First-principles data

| Formula | Case | Method | Remark | Core-level Co 2p3/2 binding-energy shift (relative to the substrate's own line) [eV] |
|---|---|---|---|---|
| bare Co(0001) | surface Co atom (bonded to 9 Co, and to C of the adsorbate; 0.1 Å above the adsorbate-free surface's top heavy atom; one of 2 alike) beside the adsorbed product of the step OMe* → O* + CH3* (earlier: OMe is adsorbed alone), coverage 1.19 per nm² | RPBE ΔSCF on r2SCAN+rVV10 geometries | the product may have lower forms; about the mean of a spin-split line | -0.09 |